Calculated properties

Crystal; Space group; Functional; Density ρ [g/cc]; ΔE vs. competing phases [meV per atom]; E_coh [eV/atom]; Total DOS at the Fermi energy [per eV per atom]
Mn2GeSe5; P-3; r²SCAN+rVV10; 5.43; 35; 3.63; 0.31